Computed values

indium gallium aluminum arsenide In4Ga2AlAs7 (Cm, #8), neutral As-site vacancy (V_As) (site 1 of 7), supercell of 42 atoms; LDA (remark: doubtful: the moment doesn't fit the electron count, so bands are partly filled on this k-mesh); computed electronic gap between occupied and empty levels 0.000 eV